Computed values

r2SCAN+rVV10 gives monolayer Bi2Te3 on WSi2(110) an energy per unit area to separate the interface into unrelaxed slabs of 1.34 J/m2, a vertical distance between the monolayer and the surface of 2.73 Å, a contact work function of 4.33 eV and a vacuum level (VL) shift due to the added sheet of 0.0663 eV.
r2SCAN+rVV10 predicts that an Au(100) contact to single-layer GaTe has an energy per unit area to separate the interface into unrelaxed slabs of 0.666 J/m2, a vertical distance between the monolayer and the surface of 2.69 Å, a contact work function of 5.16 eV and a vacuum level (VL) shift due to the added sheet of -0.950 eV.
r2SCAN+rVV10 predicts that a Co(10-10) contact to single-layer MoTe$_{2}$ has an energy per unit area to separate the interface into unrelaxed slabs of 1.18 J/m2, a vertical distance between the monolayer and the surface of 2.33 Å, a contact work function of 4.84 eV and a vacuum level (VL) shift due to the added sheet of -0.600 eV.
r2SCAN+rVV10 gives a Pb(111) contact to single-layer MoSSe (S side down) an energy per unit area to separate the interface into unrelaxed slabs of 0.460 J/m2, a vertical distance between the monolayer and the surface of 3.20 Å, a contact work function of 3.88 eV and a vacuum level (VL) shift due to the added sheet of 0.0778 eV.